Calculated properties

When NdBr3 (space group Cmcm) is calculated with r²SCAN+D3(BJ), the net magnetization is 0.75 Bohr magnetons per atom. We ran TASK on BiTiBaNaO6 (space group F-43m, no. 216) ((001) plane strained biaxially by +0.5%) and found that its theoretical band gap is 1.59 eV. When VTiO4 (space group Pmn21, no. 31) is calculated with TM, the density of states N(E) averaged over approximately E_F ± 0.4 eV is 0.265 states/eV per atom, the spin polarization P close to the Fermi level is 98.79 % and the largest atomic spin magnetic moment is 1.031 μ_B. We ran DFT (PBEsol) on InRh6Ir (space group P4/mmm, no. 123) and found that its bulk modulus B_0 is 262 GPa.